{"compound": "MgNbFe₄", "space_group": "#216", "method": "DFT (r2SCAN)", "largest atomic moment [μB]": 2.36, "magnetisation [T]": 1.03, "size of the spin polarisation at Fermi level [%]": 41}
{"compound": "GdNbO4", "space_group": "C2/c", "method": "DFT (r2SCAN)", "largest atomic moment [μB]": 6.88, "magnetisation [T]": 0.00, "lead of parallel spins over the best other order [meV per magnetic atom]": -1}
{"compound": "Ca₂BiMnO₆", "space_group": "#14", "method": "DFT (r2SCAN)", "largest atomic moment [μB]": 2.50, "magnetisation [T]": 0.00, "lead of parallel spins over the best other order [meV per magnetic atom]": -12}
{"compound": "perovskite-type PrRh₃B", "method": "DFT (r2SCAN)", "remark": "4f moments left out; the magnetic order is undecided", "largest atomic moment [μB]": 0.22, "magnetisation [T]": 0.09, "size of the spin polarisation at Fermi level [%]": 21, "lead of parallel spins over the best other order [meV per magnetic atom]": 3}